Computed values

crystal  system  functional  remark  result
non-crystalline InGaZnO4 formed by cooling at 3 kelvin per picosecond  In atom (bonded to 6 O; 3.96 Å from the defect) at an O vacancy (charge +2; the missing O was bonded to 2 Ga and 2 Zn; nearest metals Ga at 2.1 Å, Zn at 2.2 Å, Zn at 2.3 Å, Ga at 2.3 Å and In at 3.4 Å)  r2SCAN  such values missed their lab check, which had only other elements; a learned potential made the glass; the sign means little, as η is near 1  QCC C_Q for In-115 163 MHz; asymmetry parameter of the nuclear quadrupole interaction 0.97
aqueous [MoO2(OH)(H2O)3]⁺  distorted octahedral, singlet  ωB97M-V/SMD//B3LYP-D4 with no outer waters  -  HOMO energy level (E_HOMO) -11.496 eV; ε_LUMO (orbital may be diffuse) -0.545 eV; continuum solvation free energy ΔG_solv -426.1 kJ/mol; molecular dipole moment referenced to the center of mass 16.25 D
isolated S⁰–S⁰ atom pair  lowest electronic state found, head-on collision, by centre-of-mass energy  scalar-relativistic PBE0  not checked against measurements  distance of closest approach r_0 at E = 1000 eV 0.4285 angstrom; distance of closest approach r_0 at E = 3000 eV 0.2636 angstrom
4H-SiC  Re_{Si} defect, on the quasi-cubic site of Si, net spin 2 μB at charge +1 and 1 μB at charge 0  DD-r²SCAN + one-dimensional multiphonon theory with HSE06 coupling  other routes probably dominate; depends on where the coupling is taken; such values missed their lab check badly, and real capture can be far faster  σ_n(T = 300 K) for direct multiphonon capture of an electron at a defect of charge +1 4.2e-20 cm²
the reaction Mo((CH3)3CN)2Cl2* + Al* → Mo((CH3)3CN)2Cl* + AlCl* on Mo(110)  -  r²SCAN+rVV10//rev-vdW-DF2  the same calculation in rev-vdW-DF2 missed its lab check; the barrier may be far too high, as the path may not begin at the reactant's lowest pose; an earlier saddle may be higher  energy barrier measured from the isolated adsorbed reactants 0.58 eV
monoclinic (P21/c) ZrO2 with Ti on 6.25% of the cation sites  clamped to the polar phase's (111) plane at 0% biaxial strain, in its own lowest orientation, one quasi-random Zr30Ti2O64 cell  LDA  not checked against measurements; the monoclinic phase is strongly distorted  total energy relative to the ferroelectric orthorhombic (Pca2_1) film 43.8 meV per formula unit
pristine (-111) facet of m-HfO2  surface O atom (bonded to 3 Hf, and to Zn of the adsorbate; 0.6 Å below the adsorbate-free surface's top heavy atom) beside intact adsorbed ZnEt2, coverage 0.76 per nm²  PBEsol ΔSCF on r²SCAN+rVV10 geometries  its lab check passed, but had no case like this  O 1s BE (vs. E_vac of the adsorbate-free surface, one-point calibration to experiment) 535.32 eV; ΔBE(O 1s) vs. the substrate peak -0.33 eV
acac* + HCOOH* → Hacac* + HCOO* on Ru(10-15)  Hacac: acetylacetone (enol), acac: acetylacetonate  harmonic transition-state theory on optB88-vdW//rev-vdW-DF2  the same calculation in rev-vdW-DF2 missed its lab check on barriers; the barrier may be too low, as DFT didn't follow the whole path  log10(k_f/s⁻¹) at 200 °C, per site at unit coverages 10.1; log10(k_f/s⁻¹) at 300 °C, per site at unit coverages 10.5; log10(k_f/s⁻¹) at 400 °C, per site at unit coverages 10.8; log10 of the reverse rate constant in s⁻¹ at 300 °C, per site at unit coverages 4.7